DFT results

diamond cubic Si in Fd-3m, B_i migration, path: the lowest for long-range travel, charge +1; GGA-PBEsol (remark: a rival form or path lies close; the same calculation in r2SCAN missed its lab check); ΔVm (> 0 if the migration barrier rises under compression) 19.6 Å³; dE_m/dε for in-plane biaxial strain, (001) plane (ε > 0 in tension) -138 meV/%; (∂Em/∂ε)_min over orientations, uniaxial stress along [110], tension positive -96 meV/%; (∂Em/∂ε)_max over orientations, uniaxial stress along [110], tension positive -33 meV/%
polar orthorhombic HfO2 in Pca2_1, He_i migration, path: the lowest for long-range travel along one line, charge 0; HSE (remark: a rival form or path lies close; not checked against measurements); ΔVm (> 0 if the migration barrier rises under compression) 4.8 Å³; dE_m/dε for in-plane biaxial strain, (001) plane (ε > 0 in tension) -177 meV/%; strain derivative of the migration barrier for uniaxial stress along [100] (tensile strain positive) -79 meV/%
3C-SiC, Cl_i migration, path: the lowest for long-range travel, charge +1; r²SCAN (remark: a rival form or path lies close; not checked against measurements); ΔVm (> 0 if the migration barrier rises under compression) 1.1 Å³; dE_m/dε for in-plane biaxial strain, (001) plane (ε > 0 in tension, min. over orientations) -59 meV/%; biaxial strain sensitivity of the activation energy for migration, (001) plane, tension positive, signed maximum over orientations 54 meV/%; (∂Em/∂ε)_min over orientations, uniaxial stress along [110], tension positive -79 meV/%; (∂Em/∂ε)_max over orientations, uniaxial stress along [110], tension positive 136 meV/%